{"compound": "scandium-doped wurtzite AlN (41.7% of cation sites)", "system": "(0001) film, +3% epitaxial strain, one Al28Sc20N48 SQS supercell, single-domain state", "method": "r²SCAN+rVV10", "clamped-ion C33 [GPa]": 314}
{"compound": "polar orthorhombic HfO2 whose cation sites are 12.5% Gd and 6.25% Si, with 3.12% of the O sites vacant to compensate", "system": "zero external stress, one Hf26Gd4Si2O62 SQS supercell, one domain, index 1 for the long axis and 3 for the polar axis, pointing along P relative to fluorite", "method": "r²SCAN+rVV10", "remark": "the polar phase is strongly distorted", "clamped-ion C33 [GPa]": 433}
{"compound": "Pca2₁ ZrO2 with 6.25% Al on cation sites, compensated by vacancies on 1.56% of O sites", "system": "ε_biax = -3%, (001) film, one Zr30Al2O63 SQS, monodomain, axes: 1 long, 3 along P (P = 0 in fluorite)", "method": "r²SCAN+rVV10", "clamped-ion C33 [GPa]": 467}
{"compound": "w-Al0.67Sc0.33N with 12.5% Hf and 4.17% compensating vacancies on the cation sublattice", "system": "no applied stress, one SQS realization with cell contents Al24Sc16Hf6N48, uniformly poled (one domain)", "method": "r²SCAN+rVV10", "clamped-ion C33 [GPa]": 349}
{"compound": "Pca2₁ ZrO2 with 3.12% Ca on cation sites, compensated by vacancies on 1.56% of O sites", "system": "ε_biax = -3%, (001) film, one Zr31CaO63 SQS, monodomain, axes: 1 long, 3 along P (P = 0 in fluorite)", "method": "r²SCAN+rVV10", "clamped-ion C33 [GPa]": 438}
{"compound": "polar orthorhombic (Pca21) ZrO2", "system": "(101)-oriented film, ε = +3% (biaxial), monodomain, x1 along the long cell axis, x3 along P referenced to fluorite", "method": "r²SCAN+rVV10", "clamped-ion C33 [GPa]": 411}
{"compound": "cerium-doped Hf0.5Zr0.5O2 in the polar Pca2_1 phase, Ce on 25% of cation sites", "system": "zero external stress, one Hf12Zr12Ce8O64 SQS supercell, one domain, index 1 for the long axis and 3 for the polar axis, pointing along P relative to fluorite", "method": "r²SCAN+rVV10", "clamped-ion C33 [GPa]": 415}
{"compound": "wurtzite Al0.67Sc0.33N with Y on 8.33% of the cation sites", "system": "(0001) film at +3% biaxial strain, one quasi-random Al28Sc16Y4N48 cell, single domain", "method": "r²SCAN+rVV10", "clamped-ion C33 [GPa]": 320}
{"compound": "polar orthorhombic (Pca21) ZrO2 with Ti on 18.8% of the cation sites", "system": "stress-free, one quasi-random Zr26Ti6O64 cell, single domain, axis 1 the long one and 3 along the polarization as counted from fluorite", "method": "r²SCAN+rVV10", "clamped-ion C33 [GPa]": 431}
{"compound": "polar orthorhombic (Pca21) HfO2 with Y on 6.25% of the cation sites and compensating vacancies on 1.56% of the O sites", "system": "(111) film at +3% biaxial strain, one quasi-random Hf30Y2O63 cell, single domain, axis 1 the long one and 3 along the polarization as counted from fluorite", "method": "r²SCAN+rVV10", "clamped-ion C33 [GPa]": 423}
{"compound": "cerium-doped ZrO2 in the polar Pca2_1 phase, Ce on 25% of cation sites", "system": "zero external stress, one Zr24Ce8O64 SQS supercell, one domain, index 1 for the long axis and 3 for the polar axis, pointing along P relative to fluorite", "method": "r²SCAN+rVV10", "remark": "the polar phase is strongly distorted", "clamped-ion C33 [GPa]": 412}
{"compound": "Pca2₁ ZrO2 with 6.25% Er on cation sites, compensated by vacancies on 1.56% of O sites", "system": "ε_biax = -2%, (001) film, one Zr30Er2O63 SQS, monodomain, axes: 1 long, 3 along P (P = 0 in fluorite)", "method": "r²SCAN+rVV10", "clamped-ion C33 [GPa]": 436}
{"compound": "Pca2₁ Hf0.5Zr0.5O2 with 3.12% Be on cation sites, compensated by vacancies on 1.56% of O sites", "system": "ε_biax = -2%, (001) film, one Zr16Hf15BeO63 SQS, monodomain, axes: 1 long, 3 along P (P = 0 in fluorite)", "method": "r²SCAN+rVV10", "clamped-ion C33 [GPa]": 449}
{"compound": "ZrO2:(La,Ta) in the polar Pca2₁ phase, on 12.5% and 12.5% of cation sites respectively", "system": "zero external stress, one Zr24La4Ta4O64 SQS supercell, one domain, index 1 for the long axis and 3 for the polar axis, pointing along P relative to fluorite", "method": "r²SCAN+rVV10", "remark": "the polar phase is strongly distorted", "clamped-ion C33 [GPa]": 422}
{"compound": "wurtzite-type AlN with magnesium substituted on 33.3% and tantalum on 16.7% of the cation sites", "system": "no applied stress, one SQS realization with cell contents Al24Mg16Ta8N48, uniformly poled (one domain)", "method": "r²SCAN+rVV10", "clamped-ion C33 [GPa]": 379}
{"compound": "Hf0.5Zr0.5O2:(Ga,Nb) in the polar Pca2₁ phase, on 12.5% and 12.5% of cation sites respectively", "system": "zero external stress, one Hf12Zr12Ga4Nb4O64 SQS supercell, one domain, index 1 for the long axis and 3 for the polar axis, pointing along P relative to fluorite", "method": "r²SCAN+rVV10", "clamped-ion C33 [GPa]": 449}
{"compound": "titanium-doped ZrO2 in the polar Pca2_1 phase, Ti on 25% of cation sites", "system": "zero external stress, one Zr24Ti8O64 SQS supercell, one domain, index 1 for the long axis and 3 for the polar axis, pointing along P relative to fluorite", "method": "r²SCAN+rVV10", "clamped-ion C33 [GPa]": 435}
{"compound": "boron-doped wurtzite GaN (12.5% of cation sites)", "system": "no applied stress, one SQS realization with cell contents Ga42B6N48, uniformly poled (one domain)", "method": "r²SCAN+rVV10", "clamped-ion C33 [GPa]": 502}
{"compound": "Pca2₁ ZrO2 with 6.25% Sr on cation sites, compensated by vacancies on 3.12% of O sites", "system": "ε_biax = -2%, (111) film, one Zr30Sr2O62 SQS, monodomain, axes: 1 long, 3 along P (P = 0 in fluorite)", "method": "r²SCAN+rVV10", "clamped-ion C33 [GPa]": 427}
{"compound": "polar orthorhombic Hf0.5Zr0.5O2 whose cation sites are 12.5% La and 6.25% Si, with 3.12% of the O sites vacant to compensate", "system": "zero external stress, one Hf13Zr13La4Si2O62 SQS supercell, one domain, index 1 for the long axis and 3 for the polar axis, pointing along P relative to fluorite", "method": "r²SCAN+rVV10", "clamped-ion C33 [GPa]": 414}
{"compound": "polar orthorhombic (Pca21) ZrO2 with Ba on 3.12% of the cation sites and compensating vacancies on 1.56% of the O sites", "system": "(001) film at -2% biaxial strain, one quasi-random Zr31BaO63 cell, single domain, axis 1 the long one and 3 along the polarization as counted from fluorite", "method": "r²SCAN+rVV10", "clamped-ion C33 [GPa]": 419}
{"compound": "boron-doped wurtzite AlN (16.7% of cation sites)", "system": "(0001) film, -3% epitaxial strain, one Al40B8N48 SQS supercell, single-domain state", "method": "r²SCAN+rVV10", "remark": "linear only in small strains", "clamped-ion C33 [GPa]": 566}
{"compound": "Pca2₁ ZrO2 with 6.25% Ga on cation sites, compensated by vacancies on 1.56% of O sites", "system": "ε_biax = -2%, (001) film, one Zr30Ga2O63 SQS, monodomain, axes: 1 long, 3 along P (P = 0 in fluorite)", "method": "r²SCAN+rVV10", "clamped-ion C33 [GPa]": 452}
{"compound": "polar orthorhombic ZrO2 whose cation sites are 12.5% La and 6.25% Ti, with 3.12% of the O sites vacant to compensate", "system": "zero external stress, one Zr26La4Ti2O62 SQS supercell, one domain, index 1 for the long axis and 3 for the polar axis, pointing along P relative to fluorite", "method": "r²SCAN+rVV10", "remark": "the polar phase is strongly distorted", "clamped-ion C33 [GPa]": 416}